DFT results

With r²SCAN+rVV10, we obtain for PtRh (space group R-3m) a density of states within about 0.2 eV of the Fermi energy of 1.634 states/eV per atom and a ⟨v_F⟩ of 4.395 10⁵ m/s.
In the lab, BAs (F-43m) at ambient pressure shows a smallest direct gap of 4.12 eV (298 K, ellipsometry). With GFN1-xTB (tight binding), we obtain for c-BAs (under 10 GPa) a calculated smallest valence-to-conduction band gap at the same k-point of 3.678 eV.
When TaC (NaCl type, Fm-3m) is measured, the density is 14.53 g/cm³ (theoretical (from lattice)). With DFT (PBEsol), we obtain for WC-type TaC a crystal density of 14.13 g/cm³, a mean nearest-neighbour distance of 2.258 Å, a cell parameter a of 3.027 Å, a c-axis length of 2.859 Å and a ⟨d⟩ from the Ta site to its 6 NNs of 2.258 Å.
With DFT (r2SCAN), we obtain for TiMoN2 (space group Imm2) a cell parameter a of 2.801 Å, a b-axis lattice constant of 2.811 Å, a c-axis length of 9.969 Å, a crystal density of 7.268 g/cm³, a mean nearest-neighbour distance of 2.153 Å and a shortest center-to-vertex distance in the Ti coordination polyhedron of 2.141 Å.
Calculations on RhNiAl2 (space group P4/mmm) with DFT (PBE) yield a lowest ω_opt(Γ) (< 0 if imaginary) of 145.7 cm-1.
Calculations on HfNbC2 (space group R-3m) with MACE-MPA-0 (machine-learned potential) yield a mean atomic volume of 12 Å^3/atom.
Calculations on Mg2Sb (space group Fm-3m) with PET-MAD-S 1.6 (machine-learned potential) yield an elastic stiffness c11 of 42.93 GPa, an elastic stiffness c12 of 39.33 GPa and an elastic stiffness c44 of -5.09 GPa.
Measurements on VPt3 (phase not stated) find an ordered moment of 1 μB (for V, 1.7 K, atomically ordered). Calculations on D022 VPt3 with WC yield a density of states within about 0.2 eV of the Fermi energy of 0.931 states/eV per atom, a ⟨v_F⟩ of 3.009 10⁵ m/s, an electron spin polarization in an energy window around E_F of 25.87 % and a maximum site-projected spin moment of 0.460 μ_B.